- monoclinic Ca2La2Ru [P2/m], Ru-site Ni, sublattice concentration 1/6: HSE06 hybrid DFT DOS near E_F (about ±0.4 eV) 0.777 states/eV per atom
- rhombohedral Li3CuCl4(11-20) surface [R3m], 5.7 Å thin film: HSE06 hybrid DFT E_surf 0.19 J m⁻²